formula, case, functional, remark, result
"Mo(110), with half a layer of O in threefold hollows (2×1)", "reaction Ru(tmm)(CO)3 → C7H5O3Ru* + H* (by C-H scission, on the surface's metal atoms; Ru(tmm)(CO)3 = tricarbonyl(trimethylenemethane)ruthenium), 1.12 nm² cell, gas at 10 Pa", transition-state theory on optB88-vdW//r2SCAN+rVV10, "r2SCAN+rVV10 missed its lab check on sticking probabilities; a lower, reacted state exists; assumes that the H is carried off; the saddle may be that of another motion", "log10 of the net rate per site in s⁻¹ at 150 °C, for this reaction in the absence of competing ones -2.2; log10 of the net rate per site in s⁻¹ at 250 °C, for this reaction in the absence of competing ones -1.9; log10 of the net rate per site in s⁻¹ at 350 °C, for this reaction in the absence of competing ones -1.7; log10 of the net rate per site in s⁻¹ at 450 °C, for this reaction in the absence of competing ones -1.6"
bare W(110), "reaction WCl5 → WCl4* + Cl* at a full inhibitor layer of aniline (bound by aniline → C6H6N* + ½ H2; 2.7 per nm²), less one molecule per cell,, 1.48 nm² cell, gas at 10 Pa", transition-state theory on optB88-vdW//r2SCAN+rVV10, not checked against measurements; an upper limit; with estimated vibrations, "log10 of the net rate per site in s⁻¹ at 250 °C, for this reaction in the absence of competing ones 4.1; log10 of the net rate per site in s⁻¹ at 400 °C, for this reaction in the absence of competing ones 4.0; log10 of the net rate per site in s⁻¹ at 550 °C, for this reaction in the absence of competing ones 4.0"
bare Ru(0001) slab, "reaction RuO4 → RuO3* + O* at a full inhibitor layer of butanoic acid (bound by nPrCOOH → C4H7O2* + ½ H2; 6.3 per nm²), 1.57 nm² cell, gas at 10 Pa", transition-state theory on r2SCAN+rVV10, "not checked against measurements; from a constrained structure, not a true saddle; the adsorbed precursor is ionized, so this holds only at about one per cell; the inhibitors move aside, over an unknown barrier; the rate leaves out the wait in a deeper state, so may be far too fast; the top may be a constrained point on the way into the layer; with estimated vibrations", "log10 of the net rate per site in s⁻¹ at 150 °C, for this reaction in the absence of competing ones -21.2; log10 of the net rate per site in s⁻¹ at 250 °C, for this reaction in the absence of competing ones -17.0; log10 of the net rate per site in s⁻¹ at 350 °C, for this reaction in the absence of competing ones -14.2"
clean TiN(100), "reaction [C4H10O3Si]H* + RuO4 → [C4H10O3Si]ORuO2(OH)* at a full inhibitor layer of butyltrihydroxysilane (bound by Si(nBu)(OH)3 → SiC4H11O3* + ½ H2; 5.6 per nm²), 1.78 nm² cell, gas at 10 Pa", transition-state theory on r2SCAN+rVV10, not checked against measurements; with estimated vibrations, "log10 of the net rate per site in s⁻¹ at 150 °C, for this reaction in the absence of competing ones -7.7; log10 of the net rate per site in s⁻¹ at 250 °C, for this reaction in the absence of competing ones -6.4; log10 of the net rate per site in s⁻¹ at 350 °C, for this reaction in the absence of competing ones -5.4"
amorphous SiO2 with 4.1 OH per nm², "reaction [C8H17O3P]H* + HfCp(NMe2)3 → [C8H17O3P]Hf(C5H5)(NMe2)2* + HNMe2 (HfCp(NMe2)3 = (cyclopentadienyl)tris(dimethylamido)hafnium) at a full inhibitor layer of octylphosphonic acid (bound by OctPO3H2 + OH* → PC8H18O3* + H2O; 4.1 per nm²), 1.45 nm² cell, gas at 10 Pa", transition-state theory on rev-vdW-DF2//r2SCAN+rVV10, "not checked against measurements; from a constrained structure, not a true saddle; one patch of a glass that a learned potential made; the final products' energy is unknown; the slab has a lower form; with estimated vibrations", "log10 of the net rate per site in s⁻¹ at 150 °C, for this reaction in the absence of competing ones -59.9; log10 of the net rate per site in s⁻¹ at 250 °C, for this reaction in the absence of competing ones -49.4; log10 of the net rate per site in s⁻¹ at 350 °C, for this reaction in the absence of competing ones -42.3"
amorphous HfO2 with 6.7×10¹⁴ OH/cm², "reaction O-H* + Hf(NO3)4 → O-Hf(NO3)3* + HNO3 at a full inhibitor layer of butanethiol (bound by BuSH + OH* → C4H9S* + H2O; 3.3 per nm²), less one molecule per cell,, 1.19 nm² cell, gas at 10 Pa", transition-state theory on r2SCAN+rVV10, not checked against measurements; a higher saddle may lie on the way; an unconfirmed saddle; one patch of a glass that a learned potential made; with estimated vibrations, "log10 of the net rate per site in s⁻¹ at 150 °C, for this reaction in the absence of competing ones 2.7; log10 of the net rate per site in s⁻¹ at 250 °C, for this reaction in the absence of competing ones 4.0; log10 of the net rate per site in s⁻¹ at 350 °C, for this reaction in the absence of competing ones 4.0"
Si0.5Ge0.5(100)(2×1) at 1 ML H coverage (one H on each dimer atom), "reaction Si-H* + MoF6 → Si-F* + MoHF5, 1.22 nm² cell, gas at 10 Pa", transition-state theory on r2SCAN+rVV10, this method missed its lab check on sticking probabilities; an electron probably moves on adsorption; one random arrangement of the alloy; the path was followed in a higher electronic state, "log10 of the net rate per site in s⁻¹ at 150 °C, for this reaction in the absence of competing ones -3.9; log10 of the net rate per site in s⁻¹ at 250 °C, for this reaction in the absence of competing ones -3.2; log10 of the net rate per site in s⁻¹ at 350 °C, for this reaction in the absence of competing ones -2.6; log10 of the net rate per site in s⁻¹ at 450 °C, for this reaction in the absence of competing ones -2.2"
wurtzite CoO(0001) with 5.7 bridging OH per nm² (a model of cobalt's native oxide), "reaction O-H* + Mo(PhEt)2 → O-Mo(PhEt)(PhEt·H)* (Mo(PhEt)2 = bis(ethylbenzene)molybdenum), 1.40 nm² cell, gas at 10 Pa", transition-state theory on r2SCAN+rVV10, "this method missed its lab check on sticking probabilities; a lower path may exist; the product can fall back, so it assumes a further step that takes 1 s; with estimated vibrations", "log10 of the net rate per site in s⁻¹ at 150 °C, for this reaction in the absence of competing ones -12.9; log10 of the net rate per site in s⁻¹ at 250 °C, for this reaction in the absence of competing ones -13.2; log10 of the net rate per site in s⁻¹ at 350 °C, for this reaction in the absence of competing ones -13.4; log10 of the net rate per site in s⁻¹ at 450 °C, for this reaction in the absence of competing ones -13.5"
bare Cu(111) slab, "reaction [C8H17O3P]H* + Ru(EtCp)2 → [C8H17O3P]Ru(EtCp)* + EtCpH (Ru(EtCp)2 = bis(ethylcyclopentadienyl)ruthenium) at a full inhibitor layer of octylphosphonic acid (bound by OctPO3H2 → PC8H18O3* + ½ H2; 5.4 per nm²), 1.48 nm² cell, gas at 10 Pa", transition-state theory on optB88-vdW//r2SCAN+rVV10, "not checked against measurements; from a constrained structure, not a true saddle; the final products' energy is unknown; with estimated vibrations", "log10 of the net rate per site in s⁻¹ at 150 °C, for this reaction in the absence of competing ones -127.0; log10 of the net rate per site in s⁻¹ at 250 °C, for this reaction in the absence of competing ones -102.8; log10 of the net rate per site in s⁻¹ at 350 °C, for this reaction in the absence of competing ones -86.4"
clean amorphous Al2O3, "reaction [C6H5N]H* + Ru(EtCp)2 → [C6H5N]Ru(EtCp)* + EtCpH (Ru(EtCp)2 = bis(ethylcyclopentadienyl)ruthenium) at a full inhibitor layer of aniline (bound by aniline → C6H6N* + H*; 2.7 per nm²), 1.11 nm² cell, gas at 10 Pa", transition-state theory on r2SCAN+rVV10, not checked against measurements; an unconfirmed saddle; one patch of a glass that a learned potential made; the separated products may be too high; with estimated vibrations, "log10 of the net rate per site in s⁻¹ at 150 °C, for this reaction in the absence of competing ones -32.5; log10 of the net rate per site in s⁻¹ at 250 °C, for this reaction in the absence of competing ones -26.1; log10 of the net rate per site in s⁻¹ at 350 °C, for this reaction in the absence of competing ones -22.0"
bare Co(0001) slab, "reaction CoCp(CO)2 → Co(C5H5)(CO)* + CO* (CoCp(CO)2 = dicarbonyl(cyclopentadienyl)cobalt) at a full inhibitor layer of aniline (bound by aniline → C6H6N* + ½ H2; 2.0 per nm²), less one molecule per cell,, 1.47 nm² cell, gas at 10 Pa", transition-state theory on r2SCAN+rVV10, "not checked against measurements; from a constrained structure, not a true saddle; with estimated vibrations", "log10 of the net rate per site in s⁻¹ at 150 °C, for this reaction in the absence of competing ones 4.3; log10 of the net rate per site in s⁻¹ at 250 °C, for this reaction in the absence of competing ones 4.2; log10 of the net rate per site in s⁻¹ at 350 °C, for this reaction in the absence of competing ones 4.2"
"disordered RuO2 layer on Ru(0001), with 3.8 OH per nm² (a model of ruthenium's native oxide)", "reaction [C2H3O2]* + Ru(EtCp)2 → EtCp* + [C2H3O2]Ru(EtCp)* (Ru(EtCp)2 = bis(ethylcyclopentadienyl)ruthenium) at a full inhibitor layer of acetic acid (bound by AcOH + OH* → C2H3O2* + H2O; 3.8 per nm²), less one molecule per cell,, 1.57 nm² cell, gas at 10 Pa", transition-state theory on optB88-vdW//r2SCAN+rVV10, "not checked against measurements; a product has no bond to the surface, and might desorb; from a constrained structure, not a true saddle; its electronic state is in doubt; one patch of a glass that a learned potential made; the product can fall back, so it assumes a further step that takes 1 s; the reference layer relaxed to a lower form; with estimated vibrations", "log10 of the net rate per site in s⁻¹ at 150 °C, for this reaction in the absence of competing ones -30.1; log10 of the net rate per site in s⁻¹ at 250 °C, for this reaction in the absence of competing ones -27.1; log10 of the net rate per site in s⁻¹ at 350 °C, for this reaction in the absence of competing ones -25.1"
"bare TaN(100), cubic phase, distorted", "reaction MoO2Cl2 → MoO2Cl* + Cl* at a full inhibitor layer of pyridine (bound by pyridine → C5H4N* + ½ H2; 5.2 per nm²), less one molecule per cell,, 1.54 nm² cell, gas at 10 Pa", transition-state theory on r2SCAN+rVV10, "not checked against measurements; a lower path may exist; from a constrained structure, not a true saddle; the ideal slab's distortion is peculiar to this cell; the product can fall back, so it assumes a further step that takes 1 s; the top may be a constrained point on the way into the layer; with estimated vibrations", "log10 of the net rate per site in s⁻¹ at 250 °C, for this reaction in the absence of competing ones -10.0; log10 of the net rate per site in s⁻¹ at 400 °C, for this reaction in the absence of competing ones -4.3; log10 of the net rate per site in s⁻¹ at 550 °C, for this reaction in the absence of competing ones -1.5"
"amorphous Si3N4 with 4.3 NH2 and 4.3 NH per nm², carrying the product of N-H* + MoCp2H2 → N-MoH2(C5H5)* + CpH", "reaction MoH2(C5H5)* + H2 → MoH3(C5H5)* + H* (with that H on an atom that held the fragment), 1.16 nm² cell, gas at 10 Pa", transition-state theory on optB88-vdW//r2SCAN+rVV10, "not checked against measurements; includes a rearrangement of the surface; its edge-sharing tetrahedra may be unusually reactive; one patch of a glass that a learned potential made; the product can fall back, so it assumes a further step that takes 1 s; the slab has a lower form", "log10 of the net rate per site in s⁻¹ at 150 °C, for this reaction in the absence of competing ones -12.4; log10 of the net rate per site in s⁻¹ at 250 °C, for this reaction in the absence of competing ones -12.1; log10 of the net rate per site in s⁻¹ at 350 °C, for this reaction in the absence of competing ones -11.9; log10 of the net rate per site in s⁻¹ at 450 °C, for this reaction in the absence of competing ones -11.7"
H-passivated Ge(100)-2×1 with each dimer atom bonded to one H, "reaction Ge-H* + SnCl4 → Ge-SnCl3* + HCl, 1.28 nm² cell, gas at 10 Pa", transition-state theory on rev-vdW-DF2//r2SCAN+rVV10, "this method missed its lab check on sticking probabilities; an approximate top, which may be no true saddle", "log10 of the net rate per site in s⁻¹ at 150 °C, for this reaction in the absence of competing ones -6.5; log10 of the net rate per site in s⁻¹ at 250 °C, for this reaction in the absence of competing ones -5.1; log10 of the net rate per site in s⁻¹ at 350 °C, for this reaction in the absence of competing ones -4.1; log10 of the net rate per site in s⁻¹ at 450 °C, for this reaction in the absence of competing ones -3.4"
"amorphous WO3 with 4.1 OH per nm² (a model of tungsten's native oxide), carrying the product of O-H* + Mo(cht)(CO)3 → O-Mo(CO)3(cht·H)*", "reaction Mo(CO)3(cht·H)* + H2 → MoH(CO)3* + cht·H2, 1.46 nm² cell, gas at 10 Pa", transition-state theory on HSE06-D3(BJ)//r2SCAN+rVV10, not checked against measurements; a higher saddle may lie on the way; one patch of a glass that a learned potential made; other bonds change too; the precursor's own reaction is doubtful, "log10 of the net rate per site in s⁻¹ at 150 °C, for this reaction in the absence of competing ones -10.6; log10 of the net rate per site in s⁻¹ at 250 °C, for this reaction in the absence of competing ones -8.1; log10 of the net rate per site in s⁻¹ at 350 °C, for this reaction in the absence of competing ones -6.4; log10 of the net rate per site in s⁻¹ at 450 °C, for this reaction in the absence of competing ones -5.2"
"Si(100)-(2×1), with one H on each dimer atom, carrying the product of Ru(dmbd)(CO)3 → Ru(dmbd)(CO)2* + CO", "reaction Ru(dmbd)(CO)2* + H2 → RuH(CO)2(dmbd·H)* (and then RuC8H12O2 leaves to the gas), 1.18 nm² cell, gas at 10 Pa", transition-state theory on optB88-vdW//r2SCAN+rVV10, "not checked against measurements; an approximate top, which may be no true saddle; an upper limit", "log10 of the net rate per site in s⁻¹ at 150 °C, for this reaction in the absence of competing ones -7.9; log10 of the net rate per site in s⁻¹ at 250 °C, for this reaction in the absence of competing ones -5.5; log10 of the net rate per site in s⁻¹ at 350 °C, for this reaction in the absence of competing ones -3.8; log10 of the net rate per site in s⁻¹ at 450 °C, for this reaction in the absence of competing ones -2.5"